crystal & symmetry & functional & remark & result \\
\hline
AlAg$_2$Pd$_2$ & I4/mmm & EAM (force field) & doubtful: it relaxed to a cell whose proportions differ from the given one's by over 8% & elastic constant C$_{44}$ 52.93 GPa; Voigt-Reuss-Hill Poisson ratio ν$_{VRH}$ 0.358; v$_L$ (polycrystal) 4.334 km/s; S-wave velocity of the polycrystalline material 2.040 km/s; Debye temperature from elastic constants 271.7 K \\
Ga$_5$CoLa & P4/mmm & PET-OMat-S (machine-learned potential) & - & elastic constant C$_{44}$ 53.28 GPa; Voigt-Reuss-Hill Poisson ratio ν$_{VRH}$ 0.212; v$_L$ (polycrystal) 4.619 km/s; S-wave velocity of the polycrystalline material 2.792 km/s; Debye temperature from elastic constants 344.6 K \\
WTaSi$_2$C$_4$ & P3m1 & PET-OMAD-S (machine-learned potential) & - & elastic constant C$_{44}$ 35.35 GPa; Voigt-Reuss-Hill Poisson ratio ν$_{VRH}$ 0.356; v$_L$ (polycrystal) 6.145 km/s; S-wave velocity of the polycrystalline material 2.904 km/s; Debye temperature from elastic constants 426.5 K \\
MgCd$_3$S$_2$Se$_2$ & R3m & PET-OMat-S (machine-learned potential) & - & elastic constant C$_{44}$ 14.17 GPa; Voigt-Reuss-Hill Poisson ratio ν$_{VRH}$ 0.350; v$_L$ (polycrystal) 3.981 km/s; S-wave velocity of the polycrystalline material 1.914 km/s; Debye temperature from elastic constants 213.0 K \\
In$_2$AgSbTe$_2$ & I$\bar{4}$m2 & PET-OMAD-S (machine-learned potential) & - & elastic constant C$_{44}$ 22.05 GPa; Voigt-Reuss-Hill Poisson ratio ν$_{VRH}$ 0.313; v$_L$ (polycrystal) 3.211 km/s; S-wave velocity of the polycrystalline material 1.676 km/s; Debye temperature from elastic constants 172.9 K \\
TaW2VP4 & P-6m2 & PET-OMat-S (machine-learned potential) & - & elastic constant C$_{44}$ 184.2 GPa; Voigt-Reuss-Hill Poisson ratio ν$_{VRH}$ 0.228; v$_L$ (polycrystal) 6.095 km/s; S-wave velocity of the polycrystalline material 3.620 km/s; Debye temperature from elastic constants 488.3 K \\
Pb$_2$SnSSe$_2$ & P$\bar{3}$m1 & DFT-PBEsol & - & elastic constant C$_{44}$ 49.96 GPa; Voigt-Reuss-Hill Poisson ratio ν$_{VRH}$ 0.263; v$_L$ (polycrystal) 3.627 km/s; S-wave velocity of the polycrystalline material 2.057 km/s; Debye temperature from elastic constants 227.5 K \\
HfTi$_2$Sb & P4/mmm & MACE-MPA-0 (machine-learned potential) & - & elastic constant C$_{44}$ 73.66 GPa; Voigt-Reuss-Hill Poisson ratio ν$_{VRH}$ 0.303 \\
PbSnScLiO$_6$ & R3 & SevenNet-l3i5 (machine-learned potential) & - & elastic constant C$_{44}$ 52.27 GPa; highest Γ-point phonon frequency of the simulation cell 589.4 1/cm; Voigt-Reuss-Hill Poisson ratio ν$_{VRH}$ 0.288; v$_L$ (polycrystal) 5.430 km/s; S-wave velocity of the polycrystalline material 2.965 km/s; Debye temperature from elastic constants 424.7 K \\
PdGaAl & F-43m & DFT-PBEsol & - & elastic constant C$_{44}$ 32.29 GPa; free-carrier plasma energy averaged over all directions 8.527 eV; ρ × λ (directional average) 7.788 10⁻¹⁶ Ω m²; Voigt-Reuss-Hill Poisson ratio ν$_{VRH}$ 0.395; v$_L$ (polycrystal) 4.816 km/s; S-wave velocity of the polycrystalline material 2.005 km/s \\
Ba4SrTe5 & I4/mmm & PET-OMat-S (machine-learned potential) & - & elastic constant C$_{44}$ 11.36 GPa; Voigt-Reuss-Hill Poisson ratio ν$_{VRH}$ 0.255; v$_L$ (polycrystal) 3.219 km/s; S-wave velocity of the polycrystalline material 1.846 km/s; Debye temperature from elastic constants 173.8 K \\
Al$_4$ZnSb$_4$S & R3m & PET-OMat-S (machine-learned potential) & - & elastic constant C$_{44}$ 23.52 GPa; Voigt-Reuss-Hill Poisson ratio ν$_{VRH}$ 0.276; v$_L$ (polycrystal) 4.524 km/s; S-wave velocity of the polycrystalline material 2.518 km/s; Debye temperature from elastic constants 273.4 K \\
AlLu & Pm$\bar{3}$m & vdW-DF-C09 & - & elastic constant C$_{44}$ 82.26 GPa; Voigt-Reuss-Hill Poisson ratio ν$_{VRH}$ 0.272 \\
Mn$_2$SrF$_6$ & P$\bar{3}$1m & DFT-PBEsol & - & elastic constant C$_{44}$ 33.23 GPa; largest single-site spin moment (m$_{max}$) 4.351 μ_B; Voigt-Reuss-Hill Poisson ratio ν$_{VRH}$ 0.350; v$_L$ (polycrystal) 4.989 km/s; S-wave velocity of the polycrystalline material 2.393 km/s; Debye temperature from elastic constants 324.6 K \\
InSc$_4$GeC$_2$ & P$\bar{6}$m2 & SevenNet-l3i5 (machine-learned potential) & - & elastic constant C$_{44}$ 52.07 GPa; Voigt-Reuss-Hill Poisson ratio ν$_{VRH}$ 0.264; v$_L$ (polycrystal) 5.934 km/s; S-wave velocity of the polycrystalline material 3.362 km/s; Debye temperature from elastic constants 426.9 K \\
TlHCl$_2$ & R$\bar{3}$m & DFT (LDA) & - & elastic constant C$_{44}$ 0.01 GPa \\
HfPd2Cu & P4/mmm & PET-OMAD-S (machine-learned potential) & - & elastic constant C$_{44}$ 51.25 GPa; Voigt-Reuss-Hill Poisson ratio ν$_{VRH}$ 0.354; v$_L$ (polycrystal) 4.286 km/s; S-wave velocity of the polycrystalline material 2.037 km/s; Debye temperature from elastic constants 276.2 K \\
Al$_5$MoTi$_2$ & I4/mmm & PET-OMAD-S (machine-learned potential) & - & elastic constant C$_{44}$ 108.4 GPa; Voigt-Reuss-Hill Poisson ratio ν$_{VRH}$ 0.362 \\
SnMg$_3$Te$_4$ & R$\bar{3}$m & MACE-MPA-0 (machine-learned potential) & - & elastic constant C$_{44}$ 27.87 GPa; Voigt-Reuss-Hill Poisson ratio ν$_{VRH}$ 0.253; v$_L$ (polycrystal) 3.752 km/s; S-wave velocity of the polycrystalline material 2.158 km/s; Debye temperature from elastic constants 234.1 K \\
InCu$_2$Pt & P4/mmm & MACE-MPA-0 (machine-learned potential) & - & elastic constant C$_{44}$ 63.76 GPa; Voigt-Reuss-Hill Poisson ratio ν$_{VRH}$ 0.337; v$_L$ (polycrystal) 4.121 km/s; S-wave velocity of the polycrystalline material 2.042 km/s; Debye temperature from elastic constants 276.1 K \\
TaNb5N6 & P-62m & PET-OMat-S (machine-learned potential) & - & elastic constant C$_{44}$ 181.3 GPa; Voigt-Reuss-Hill Poisson ratio ν$_{VRH}$ 0.271; v$_L$ (polycrystal) 7.806 km/s; S-wave velocity of the polycrystalline material 4.373 km/s; Debye temperature from elastic constants 653.5 K \\
HgBe$_3$S$_3$Se & R3m & PET-MAD-S 1.6+D3(BJ) (machine-learned potential) & - & elastic constant C$_{44}$ 39.27 GPa; Voigt-Reuss-Hill Poisson ratio ν$_{VRH}$ 0.285; v$_L$ (polycrystal) 5.215 km/s; S-wave velocity of the polycrystalline material 2.857 km/s; Debye temperature from elastic constants 368.0 K \\
AgYSe$_2$ & P$\bar{4}$2$_1$m & PET-MAD-S 1.6 (machine-learned potential) & - & elastic constant C$_{44}$ 27.85 GPa; Voigt-Reuss-Hill Poisson ratio ν$_{VRH}$ 0.279; v$_L$ (polycrystal) 3.950 km/s; S-wave velocity of the polycrystalline material 2.186 km/s; Debye temperature from elastic constants 249.4 K \\
TaFeF$_6$ & Fm$\bar{3}$m & DFT-PBEsol & - & elastic constant C$_{44}$ 10.91 GPa; largest single-site spin moment (m$_{max}$) 3.285 μ_B; Voigt-Reuss-Hill Poisson ratio ν$_{VRH}$ 0.364; v$_L$ (polycrystal) 4.830 km/s; S-wave velocity of the polycrystalline material 2.233 km/s; Debye temperature from elastic constants 296.1 K \\
Au$_2$LaBaAs$_2$ & P$\bar{3}$m1 & PET-OMat-S (machine-learned potential) & - & elastic constant C$_{44}$ 28.78 GPa; Voigt-Reuss-Hill Poisson ratio ν$_{VRH}$ 0.297; v$_L$ (polycrystal) 3.419 km/s; S-wave velocity of the polycrystalline material 1.838 km/s; Debye temperature from elastic constants 205.5 K \\
Ga$_5$HfY$_2$ & I4mm & PET-OMat-S (machine-learned potential) & - & elastic constant C$_{44}$ 2.57 GPa; Voigt-Reuss-Hill Poisson ratio ν$_{VRH}$ 0.414; v$_L$ (polycrystal) 3.631 km/s; S-wave velocity of the polycrystalline material 1.387 km/s; Debye temperature from elastic constants 172.2 K \\
Ti3InN2 & P63/mmc & SevenNet-l3i5 (machine-learned potential) & - & elastic constant C$_{44}$ 60.91 GPa; Voigt-Reuss-Hill Poisson ratio ν$_{VRH}$ 0.296; v$_L$ (polycrystal) 6.779 km/s; S-wave velocity of the polycrystalline material 3.649 km/s; Debye temperature from elastic constants 518.4 K \\
CuAgBaSi & R3m & PET-MAD-S 1.6 (machine-learned potential) & - & elastic constant C$_{44}$ 17.98 GPa; Voigt-Reuss-Hill Poisson ratio ν$_{VRH}$ 0.300; v$_L$ (polycrystal) 3.783 km/s; S-wave velocity of the polycrystalline material 2.021 km/s; Debye temperature from elastic constants 235.3 K \\
TaWSi$_2$ & P$\bar{6}$m2 & PET-OMAD-S (machine-learned potential) & - & elastic constant C$_{44}$ 190.5 GPa; Voigt-Reuss-Hill Poisson ratio ν$_{VRH}$ 0.349 \\
SrAuSb & P-6m2 & PET-MAD-S 1.6 (machine-learned potential) & - & elastic constant C$_{44}$ 23.74 GPa; Voigt-Reuss-Hill Poisson ratio ν$_{VRH}$ 0.258; v$_L$ (polycrystal) 3.390 km/s; S-wave velocity of the polycrystalline material 1.936 km/s; Debye temperature from elastic constants 210.0 K \\
IrTeI & P3m1 & PET-MAD-S 1.6+D3(BJ) (machine-learned potential) & - & elastic constant C$_{44}$ 11.91 GPa; Voigt-Reuss-Hill Poisson ratio ν$_{VRH}$ 0.269 \\
CdSrSi & P6$_3$/mmc & PET-OMat-S (machine-learned potential) & - & elastic constant C$_{44}$ 26.61 GPa; Voigt-Reuss-Hill Poisson ratio ν$_{VRH}$ 0.218; v$_L$ (polycrystal) 4.086 km/s; S-wave velocity of the polycrystalline material 2.453 km/s; Debye temperature from elastic constants 269.2 K \\